We ran mBEEF on Sc5Sb4Se (space group Immm) and found that its calculated band gap is 0.0 eV.
When KBiSSe (space group P2/m) is calculated with DFT-r2SCAN, the energy relative to the R3m order with 33% unlike pairs is 7.916 meV/atom.